Compound, Space group, Case, Method, Remark, Result
SrCaZnSbAs, "Cmc21, no. 36", -, r2SCAN and r2SCAN+rVV10, -, na 3.179; refractive index for polarisation parallel to the b-axis 3.096; refractive index for light polarized along the c axis 3.069
Au2S, Pn-3m, electrons, r2SCAN with spin–orbit coupling, -, highest power factor normalised by the relaxation time at room temperature 16 ×10¹⁰ W/(m K² s); highest power factor normalised by the relaxation time at 600 K 52 ×10¹⁰ W/(m K² s); highest power factor normalised by the relaxation time at 900 K 91 ×10¹⁰ W/(m K² s)
defect chalcopyrite ZnGa2Te4, -, -, r2SCAN, -, powder d_eff 84.1 pm/V; maximum SHG coefficient d for parallel pump and harmonic polarizations 115 pm/V; Miller's ratio 0.160 pm/V
NdCuSi, P63/mmc, -, r2SCAN, -, energy below which phonons contribute half of the electrical resistivity at 77 K 14 meV
CuAuF4, "P-1, no. 2", at 300 K, r2SCAN, -, median phonon mean free path for heat conduction 6.6 nm; median group velocity of heat-carrying phonons 1.5 km s⁻¹; median lifetime of the phonons responsible for heat conduction 4.3 ps
Ag2CdSiSeS3, "Cm, no. 8", -, r2SCAN with spin–orbit coupling, "The undoped crystal's own electrons and holes change the coefficient by 10 μV/K or more up to 10¹⁸ per cm³ at 900 K, and the second set's often at heavier doping and lower temperature too. Those values hang on the gap, and on giving electrons and holes the same relaxation time. r2SCAN usually makes a gap too narrow. HSE06 gives these bands a gap of 1.85 eV", "intrinsic Seebeck coefficient along the direction of highest electrical conductivity at 900 K -319 μV/K; thermopower S at 900 K (undoped, direction of second-highest electrical conductivity) -545 μV/K; S (undoped, third-best conducting axis, 900 K) -654 μV/K"
K2Ni3S4, "Fddd, no. 70", at 300 K, r2SCAN, -, frequency ω at which the normalized cumulative κL of 100 nm grains reaches 50% 71 1/cm; frequency ω at which the normalized cumulative κL of 100 nm grains reaches 90% 186 1/cm
CaSF, "Cmce, no. 64", at 300 K, r2SCAN, -, lattice thermal conductivity (κl) along [100] 2.9 W/(m·K); lattice thermal conductivity along the b axis 4.2 W/(m·K); phonon thermal conductivity parallel to c 4.1 W/(m·K)